First-principles data

- strontium orthogermanate(010) surface [Fddd], 13.0 Å thick film: optB86b-vdW VBM depth below vacuum 5.4 eV
- NaHgF3 [R3c], (11-20) surface, 8.8 Å film: r²SCAN VBM depth below vacuum 7.5 eV
- Si₂CGe(110) surface [Fmm2], 6.5 Å thick film: HSE06 VBM depth below vacuum 5.1 eV
- FrTl₂Cl₃(100) surface [I4/mmm], 9.4 Å thick film: r²SCAN VBM depth below vacuum 5.4 eV